DFT results

We ran r²SCAN on CuGd2KS4 (space group Cmcm) and found that its maximum on-site magnetic moment is 6.95 Bohr magnetons, its net magnetization is 0.00 T and its energy gain of the FM state over the most stable alternative spin configuration is -4 meV per magnetic atom.
When VSc3O6 (space group Ibca) is calculated with r2SCAN+U (remark: the magnetic order is undecided), the maximum on-site magnetic moment is 1.55 Bohr magnetons, the net magnetization is 0.00 T and the energy gain of the FM state over the most stable alternative spin configuration is 0.0 meV per magnetic atom.
We ran r2SCAN+U on NiNa4Sb2O8 (space group P21/c) (remark: the magnetic order is undecided) and found that its maximum on-site magnetic moment is 1.67 Bohr magnetons, its net magnetization is 0.10 T and its energy gain of the FM state over the most stable alternative spin configuration is 0.0 meV per magnetic atom.
We ran r2SCAN+U+rVV10 on Co3Li4Sb5O16 (space group Cm) and found that its maximum on-site magnetic moment is 2.60 Bohr magnetons, its net magnetization is 0.00 T and its energy gain of the FM state over the most stable alternative spin configuration is -3 meV per magnetic atom.